Simulation summary

When K2La5In2Te6(0001) surface in P6_3mc is calculated with r²SCAN+rVV10, the E_surf is 0.48 J/m^2.
We ran r²SCAN on KIr3O6(001) surface in Cmcm and found that its r2SCAN molecular adsorption energy of H2 is -0.10 eV.
When Sr3Ge2As4 in C2/c is calculated with r²SCAN, the shear modulus G is 32 GPa and the elastic modulus is 77 GPa.
When WO3 in P2_1/c is calculated with r²SCAN+U+rVV10, the heat of formation is -2.19 eV per atom. As measured, WO3 (yellow, P21/c) has a formation enthalpy of -840 kJ/mol, or -2.18 eV/atom (298 K).
We ran r²SCAN+rVV10 on RbAg2VO4 in I-42m and found that its vertical energy gap from the conduction band edge to the next band up is 1.20 eV, its minimum splitting between the top two valence bands near the VBM is 0.62 eV, its hole effective mass in the lightest direction is 0.81 m₀, its hole effective mass in the heaviest direction is 1.84 m₀, its magnitude of the exchange splitting of the valence band edge is 0.00 eV and its vertical energy spacing from the valence band edge to the next band below is 0.90 eV.
We ran r²SCAN+U+rVV10 on Ni3Mo4O15 in P-1 and found that its shear modulus G is 54 GPa and its elastic modulus is 141 GPa.
We ran PBEsol on TiTaAuB in Cmcm and found that its density is 13.26 g/cm³, its energy relative to the most stable decomposition products is 33 meV per atom and its DOS(E_F) is 0.37 per eV per atom.
We ran HSE06 on K3DySc2O6 in I-42d and found that its density is 3.42 g/cm³ and its energy relative to the most stable decomposition products is 100 meV per atom.
We ran r²SCAN on ordered MgHf0.5Ti0.5N2 in I-4m2 and found that its average volume per atom is 10.4 Å^3/atom.
We ran derived from HSE06, and from the study of doping limits (r²SCAN, against HSE06's band edges) on Li2Mg12InGaS16 in P4/mmm and found that its energy difference between the n-type and p-type doping limits is 0.51 eV.
When Sr3LaH9 in Pm-3m is calculated with r²SCAN, the average volume per atom is 15.1 Å^3/atom.
We ran r²SCAN on ScRe3N6 in P6_3/mcm and found that its average volume per atom is 11.3 Å^3/atom.
When MoZn4In7Sn4Sb16 in P-4 is calculated with r²SCAN+rVV10, the average volume per atom is 32.6 Å^3/atom.
When Mo2SiO4 in Fddd is calculated with r²SCAN+U, the bulk modulus K is 123 GPa.
We ran HSE06 on Ag3Ga2(AsO4)3 in Ia-3d and found that its theoretical lowest direct bandgap is 2.45 eV and its theoretical energy gap including spin-orbit interaction is 2.36 eV.
We ran r²SCAN on a neutral O vacancy in LaSiBO5 in P31 and found that its change in total supercell magnetisation on introducing a vacancy is 0.00 μ_B.